Simulation summary

## CoAl4 [I4/m], -0.8% uniaxial strain along [001]
PBEsol results
mean transverse strain: 0.247 %

## ZrO2 [P42/nmc]
HSE06@PBE results
calculated band gap: 6.11 eV
observed: band gap 5.8 eV (tetragonal)

## FeSi (iron monosilicide) [P63/mmc, #194]
RPBE results
net magnetic moment: 0.82 μB/atom
observed: FeSi (phase not stated): saturation moment per atom 0.1 μB (5 K, disordered alloy, per Fe atom, magnetisation measurements)

## BaCaYTaO6 [F-43m, #216]
MACE-MPA-0 (machine-learned potential) results
volume: 15.1 Å³/atom

## Pb3ZrHf2O9 [Pmm2, #25]
r2SCAN results
calculated smallest direct gap: 3.091 eV

## TiOsSb [P31m, #157]
PBEsol results
formation energy: -0.21 eV/atom

## HfNb3Si4 [Pm]
LDA results
density of states within about 0.2 eV of the Fermi level: 0.535 states/eV per atom

## Ta6CN2 [C2/m, #12]
r2SCAN results
shortest distance from Ta to its first shell of neighbours: 2.178 Å
longest distance from Ta to its first shell of neighbours: 2.187 Å